Simulation summary

According to SevenNet-0 (machine-learned potential), ordered Zr0.8Ti0.2N in C2/m has a mean atomic volume of 13.8 Å³ per atom.
According to MGGAC, ordered PbHf0.5Zr0.5O3 in P4/mmm (using the Pb2HfTiO6 cell parameters) has a hole effective mass (harmonic mean over directions) of 0.430 mₑ.
According to PET-OMat-S+D3(BJ) (machine-learned potential), ordered CrS1.5Se0.5 in P3m1 has a Hill-averaged shear modulus G_H of 35.69 GPa, a modulus of elasticity (Hill average) of 88.20 GPa, an elastic stiffness constant C11 of 189.1 GPa, an elastic stiffness constant C12 of 64.91 GPa, an elastic stiffness constant C13 of 16.39 GPa and an elastic stiffness constant C33 of 49.67 GPa.
According to SevenNet-l3i5+D3(BJ) (machine-learned potential), MgAgAlSe3 in Cm (Cm ordering, 57% unlike pairs) has a formation energy of -0.70 eV atom⁻¹.
At the GGA-PBEsol level, ordered Sn0.375Ge0.4375Si0.1875 in Pm shows a formation energy of 0.10 eV atom⁻¹.
At the HSE06+D3 level, cinnabar (mercuric sulfide) (remark: doubtful: two programs disagree under rev-vdW-DF2) shows a calculated lowest direct bandgap of 2.611 eV. In experiments on HgS (P3221), the band gap is 2.0 eV (α (cinnabar, hexagonal)).
At the r2SCAN+rVV10 level, RhCo3Ag2 in Amm2 (remark: doubtful: it includes the strain energy of another functional's geometry) shows a formation energy of 0.32 eV atom⁻¹.
At the MS1 level, beta1-Cu3Al in Fm-3m (-0.5% uniaxial strain along [111]) shows a mean atomic volume of 11.9 Å³ per atom.
According to GGA-PBEsol, SnSi5Ge6 in C222 has a hole effective mass (harmonic mean over directions) of 0.128 mₑ.
According to HSE, BaLuAgS3 in Cmcm has a calculated band gap E_g of 2.54 eV.
According to rev-vdW-DF2, molybdenum(IV) sulfide in P-6m2 has a median energy of optical transitions of 3.885 eV.
At the DFT-LDA level, CdBrI in P63mc (under an applied pressure of 4 GPa) shows a calculated band gap E_g of 2.01 eV.
At the PET-OMat-S (machine-learned potential) level, Ta2MnIn in P4/mmm shows a formation energy of 0.03 eV atom⁻¹.
At the r²SCAN level, ordered Cs0.5Rb0.5Cu2Cl2I in Pm shows a mean atomic volume of 28.0 Å³ per atom.
At the r²SCAN level, Hf2TiPd4P4 in Pm (-2.25% uniaxial strain parallel to [001]) shows a calculated band gap E_g of 0.00 eV.
According to PET-OMAD-S (machine-learned potential), CaZn2Bi2 in P-3m1 has a formation energy of -0.26 eV atom⁻¹.
At the r2SCAN+D3(BJ)-ATM+SOC level, ordered TaSnS3.5Se0.5 in P3m1 (under an applied pressure of 2 GPa) shows a density of states within about 0.4 eV of the Fermi energy of 0.292 states/eV per atom.
According to SG4, SnPtS2Se2 in Pm (remark: doubtful: it includes the strain energy of another functional's geometry) has a formation energy of -0.39 eV atom⁻¹.
At the HSE level, Ba2MgN6C6O6 in R-3 shows a calculated lowest direct bandgap of 5.741 eV.
According to MACE-MPA-0 (machine-learned potential), AuCoS2 in P63/mmc has a softest optical mode frequency at q = 0 (negative if unstable) of 39.44 cm⁻¹.
At the HSE level, In2Al2NAs3 in Pmm2 (+1% uniaxial strain parallel to [001]) shows a density of states within about 0.2 eV of the Fermi energy of 0.014 states/eV per atom.
According to SevenNet-0 (machine-learned potential), La5Bi4As in Immm has a Hill-averaged shear modulus G_H of 19.65 GPa, a modulus of elasticity (Hill average) of 52.15 GPa, a Poisson's ratio (Hill) of 0.327, a longitudinal sound velocity v_l (polycrystalline) of 3.188 km/s, a shear sound speed (polycrystalline) of 1.615 km/s and a Debye temperature (elastic) of 164.2 K.
At the GGA-PBEsol level, Rh5Fe in P4/mmm (under an applied pressure of 10 GPa) (remark: not the ground state) shows a magnetic moment per atom of 0.36 Bohr magnetons per atom.
According to r²SCAN, YTeF in P63/mmc (+2.4% uniaxial strain parallel to [11-20]) has a mean atomic volume of 24.8 Å³ per atom.